Calculated properties

Task: estimate the PBEsol result for Ba4BiSb3O10 (P1).
Answer: polycrystalline longitudinal elastic wave velocity vl 3.427 km/s, aggregate shear-wave velocity VS 1.878 km/s and θD^el 238.9 K